Computed values

[RPBE//rev-vdW-DF2] formation of CH3O* and H* from CH3OH* on the Ru(0001) slab with EtCp preadsorbed at a surface density of 1.3 nm⁻², lateral cell area: 1.59 nm² (remark: the clean surface's cell may differ in width): energy of the transition state less that on the clean surface, both relative to the gas = 0.12 eV
[RPBE//rev-vdW-DF2] reaction Mo(PhEt)2* → Mo(cyclo[C(CHCH3)CHCHCHCHCH])(PhEt)* + H* on Mo(110) precovered with 4.6 CN per nm², 1.75 nm² cell, PhEt: ethylbenzene (remark: it binds differently on the clean surface; the clean surface's cell may differ in width): energy of the transition state less that on the clean surface, both relative to the gas = 1.12 eV